{"compound": "MgZn3Ge4O12", "space_group": "C2", "method": "DFT (PBE)", "energy of mixing from MgGeO3 and ZnGeO3 in the C2/c structure [meV/atom]": 0.188}
{"compound": "MgZnGe2O6", "space_group": "C2/c", "method": "DFT (PBE)", "energy of mixing from MgGeO3 and ZnGeO3 in the C2/c structure [meV/atom]": -1.206}